The (11-20) surface of FeCN2 [P63/mmc] (7.6 Å film) was studied in r2SCAN meta-GGA (remark: not the ground state), where its magnetization M equals 1.0 μB/atom.
Within DFT-LDA, a (001)-oriented film of RuIr$_3$Co (around 10 Å in thickness, indices relative to the ordered structure's axes, outermost Ir exchanged for Ni) is found to have a magnetization M of 0.2 μB/atom.
Within r2SCAN meta-GGA, the (010) surface of cotunnite-type MnF2 [Pnma] (10.5 Å film) (remark: not the ground state) is found to have a magnetization M of 1.7 μB/atom.
Within DFT-LDA, ScFeCo$_2$Sb$_2$ [Pmn2$_1$] is found to have a magnetization M of 0.5 μB/atom.
a BaFeP(100) slab [P4/nmm] (film thickness 5.7 Å) was studied in r2SCAN+SOC, where its magnetization M equals 0.9 μB/atom.
Cr$_4$AgZnTe$_4$Se$_4$ [Imm2] was studied in MS0, where its magnetization M equals 0.8 μB/atom.
Within HISS, a Hf$_2$CrRh(110) slab [P4/mmm] (film thickness 4.5 Å) is found to have a magnetization M of 0.9 μB/atom.
A (11$\bar{2}$0)-oriented film of GdB$_2$ (gadolinium diboride) (t ≈ 8 Å, outermost Gd atoms replaced with Hf) was studied in HISS, where its magnetization M equals 1.4 μB/atom.
Within r2SCAN meta-GGA, a FeCo$_2$Ga(110) slab [Fm$\bar{3}$m] (film thickness 4.0 Å) is found to have a magnetization M of 1.5 μB/atom.
CsAgRuBr$_6$ [P312] was studied in r2SCAN meta-GGA, where its magnetization M equals 0.2 μB/atom.
The (001) surface of NiTi2O5 [Cmcm] (9.8 Å film) was studied in HISS, where its magnetization M equals 0.2 μB/atom.
IrCo$_4$Pt [C2] was studied in DFT (PBEsol), where its magnetization M equals 1.2 μB/atom.
The (010) surface of Co2Pt2NiAl [C2/m] (5.5 Å film) was studied in vdW-DF-cx, where its magnetization M equals 0.7 μB/atom.
Na$_2$MoCl$_6$ [P$\bar{3}$1m] was studied in DFT (PBEsol), where its magnetization M equals 0.2 μB/atom.
Within HSE06 hybrid DFT, a U$_2$SbN$_2$(11$\bar{2}$0) slab [P$\bar{3}$m1] (film thickness 3.8 Å) is found to have a magnetization M of 0.6 μB/atom.
Within r2SCAN+D3(BJ), Ba$_2$SrV$_3$O$_9$ [P$\bar{3}$m1] is found to have a magnetization M of 0.2 μB/atom.